Computed values

We ran DFT (r2SCAN) on the (102) surface of PdCu3Au4 (space group P4/mmm) and found that its surface energy per unit area is 1.31 J m⁻². We ran DFT (r2SCAN) on the (031) surface plane of HgS3Sr2 (space group Fdd2) and found that its surface energy per unit area is 0.38 J m⁻². When MgNi2O4 (space group I41/amd) is calculated with DFT (r2SCAN), the largest atom-resolved magnetic moment is 0.85 μ_B, the μ_0M_s is 0.34 T, the magnitude of the spin polarization at the Fermi level is 100 % and the E(lowest non-FM order) − E(FM) is 5 meV per magnetic atom. We ran RPBE on the (101) surface plane of GeHoNi (space group Pnma) and found that its *OH adsorption energy ΔE from RPBE is -1.58 eV, its RPBE adsorption energy of Cl is -2.30 eV and its ΔE_Cl* − ΔE_OH* from RPBE is -0.719 eV. We ran r²SCAN, against HSE06's band edges on Fe on Sn's site in Mg2SnGeP4 (space group I-4) and found that its donor depth below Ec is 2.00 eV, its energy of the defect's acceptor level (E_VBM = 0) is 0.60 eV, its depth of the deepest CTL from the closest band edge is 0.60 eV, its defect PL peak position is 1.46 eV and its classical capture barrier height in the configuration coordinate diagram is 2.60 eV. When AsGaMg2N4 (space group Pmn2_1) is calculated with a calculation of effective masses (r²SCAN on HSE06's structure, without spin-orbit coupling), the electron effective mass for density of states calculations is 0.25 m₀, the hole density-of-states effective mass is 5.54 m₀, the average effective mass of holes is 1.85 m₀, the minimum interband spacing to the next-higher band over near-edge electron states is 1.70 eV, the electron effective mass in the lightest direction is 0.19 m₀ and the m*e along the heaviest axis is 0.30 m₀. When Ir7Ru (space group Fm-3m) is calculated with DFT (r2SCAN), the formation energy from the elements is -0.03 eV atom⁻¹. When SiTe (space group Cmcm) is calculated with optB86b-vdW, the formation energy from the elements is 0.04 eV atom⁻¹. When the (311) surface plane of Au2GeSSe2 (space group Cmc2_1) is calculated with r²SCAN+rVV10 (remark: perhaps lowered by a distortion), the surface energy per unit area is 0.24 J m⁻². When pyrochlore Cd2O7Ta2 is calculated with hybrid DFT (HSE06), the formation energy from the elements is -2.33 eV atom⁻¹. We ran DFT (r2SCAN) on GaNO2Zn2 (space group P6_3mc) and found that its modulus of elasticity in shear is 62 GPa and its E-modulus is 166 GPa. We ran DD-RSH-CAM with spin-orbit coupling on zinc-blende MgTe and found that its calculated excess of the smallest direct bandgap over the fundamental bandgap at the DD-RSH-CAM level is 0.00 eV. We ran DFT (r2SCAN) on the (11-24) surface plane of hexagonal GaMnNi (space group P6_3/mmc) and found that its surface energy per unit area is 1.64 J m⁻². We ran DFT (r2SCAN) on LaCu5Si3 (space group Cmcm) and found that its net magnetic moment μ is 0.00 Bohr magnetons per atom. When CaCoOTe (space group P63mc) is calculated with r²SCAN+U, the net magnetic moment μ is 0.00 Bohr magnetons per atom. We ran DFT (r2SCAN) on the (110) surface plane of Ni3Sb4Th3 (space group I-43d) and found that its r2SCAN energy change on adsorption of CH4 without dissociation is -0.30 eV.